Calculated properties

freestanding (001)-oriented monoclinic ZrO₂ (P21/c) thin film with a thickness of 2 cation layers, with 2 × (O replaced by 2 F) on each face per 27 Å² cell by HSE06 on r2SCAN+rVV10 geometries (remark: this method missed its lab check; the k-mesh can miss a band edge) → mean bulk-based ionization potential (IP) of the top and bottom surfaces 10.57 eV
isolated slab with 5 metal-atom layers built from bulk ferroelectric Pca21 HfO₂ in the (111) orientation, polar axis c, with 1 × (3 O replaced by 2 N) on each face per 45 Å² cell by r2SCAN+rVV10 (remark: the same calculation in HSE06 missed its lab check; the k-mesh can miss a band edge) → ionization energy from the bulk VBM at the positive polar surface 6.93 eV, bulk-referenced ionization potential of the negatively polarized surface 7.69 eV